We ran DD-PBE0 on HSE06 geometries on an arsenic-on-gallium antisite defect adjacent to a gallium-on-arsenic antisite defect (As_{Ga}–Ga_{As}) in GaAs (S = 1/2 center, net charge -1, symmetry ~C3v) (remark: this charge is never the stable one) and found that its total arsenic spin population is 0.73 electrons and its total gallium spin population is 0.27 electrons.